Simulation summary

N vacancy near the interface of SiO2 on Si3N4, a-Si3N4 side, 4.6 Å from interface 1, site with 3 Si nearest neighbors by HSE06 (remark: one site in one model; this method missed its lab check; includes rebonding) -> vertical level above valence band of amorphous Si3N4 (charge 0 to -1) 4.29 eV, relaxation energy after the vertical transition (charge 0 to -1) 1.24 eV, vertical level above valence band of amorphous Si3N4 (charge -1 to 0) 2.10 eV, relaxation energy after the vertical transition (charge -1 to 0) 0.95 eV, mass-weighted displacement ΔQ between the charge states (0/-1) 10.1 amu^½ Å